Calculated properties

Co3NiSi8 (space group R-3m, no. 166), at 20 gigapascals
functional: PBE
cell volume per atom: 11.8 Å^3/atom

CdPO3 (space group R3, no. 146), under uniaxial strain of +2.4% in the [0001] direction, other dimensions fixed
functional: PBEsol
strain-induced change in total energy: 0.995 meV per atom
uniaxial tensile stress (negative in compression): 0.934 GPa

NbVC2 (space group R3m, no. 160)
functional: PET-OMAD-S (machine-learned potential)
stiffness matrix element C44: 54.55 GPa
VRH Poisson's ratio: 0.371
isotropic aggregate V_P: 7.085 km s⁻¹
aggregate shear-wave velocity V_S: 3.204 km s⁻¹
Debye temperature from elastic constants: 463.6 K

ZnZrI6 (space group R3, no. 146)
functional: PET-OMat-S+D3(BJ) (machine-learned potential)
polycrystalline shear modulus in the Voigt-Reuss-Hill approximation: 8.09 GPa
Hill Young's modulus E_H: 20.07 GPa
stiffness matrix element C11: 28.65 GPa
stiffness matrix element C12: 12.81 GPa
stiffness matrix element C13: 3.23 GPa
stiffness matrix element C33: 23.33 GPa

orthorhombic yttrium chromite, -1.5% (001) biaxial strain
functional: PBEsol
remark: not the ground state
cell volume per atom: 10.6 Å^3/atom

Co2NiSn2S2 (space group C2/m, no. 12)
functional: PBEsol
theoretical bandgap energy: 0.00 eV

hafnium titanate (space group I-4m2, no. 119), +1% (001) biaxial strain
functional: PBEsol
cell volume per atom: 12.6 Å^3/atom

Zr10Ge7 (space group P-31m, no. 162)
functional: PET-OMat-S (machine-learned potential)
stiffness matrix element C44: 57.27 GPa
VRH Poisson's ratio: 0.260
isotropic aggregate V_P: 5.368 km s⁻¹
aggregate shear-wave velocity V_S: 3.059 km s⁻¹
Debye temperature from elastic constants: 375.1 K

CrVO4 (space group Cmmm), -1% uniaxial strain along [001]
functional: SevenNet-l3i5 (machine-learned potential)
strain-induced change in total energy: 0.827 meV per atom
uniaxial tensile stress (negative in compression): -2.610 GPa

W2Mo2SSe7 (space group P3m1, no. 156), -1.6% (0001) biaxial strain
functional: PBE0@PBE
theoretical bandgap energy: 1.72 eV

Cu2Mn2AsSb (space group P4mm, no. 99)
functional: PBEsol
density of states within about 0.2 eV of the Fermi energy: 0.370 states/eV per atom
spin polarisation near the Fermi level: -2.52 %
largest atomic spin magnetic moment: 3.302 Bohr magnetons

W2SSe2Te (space group P3m1, no. 156)
functional: LDA
cell volume per atom: 19.8 Å^3/atom

cubic perovskite barium plumbate
functional: PET-OMat-S (machine-learned potential)
bulk modulus B_0: 101 GPa

alpha-lithium metaaluminate
functional: PBEsol
lowest optical-branch frequency at the BZ center (negative for an imaginary mode): 256.6 1/cm
mean electronic dielectric constant ε_∞: 3.113
direction-averaged n(0): 1.764
birefringence n_∥ − n_⊥ relative to the optic axis: -0.054
experimental value: LiAlO2 (phase not stated): refractive index = 1.6038 (at 589 nm, least principal value)

RuCo3GeSi3 (space group R3, no. 146)
functional: PBE
heat of formation: -0.48 eV atom⁻¹

Mg4PbSiO8 (space group F-43m, no. 216)
functional: MACE-MPA-0 (machine-learned potential)
bulk modulus B_0: 143 GPa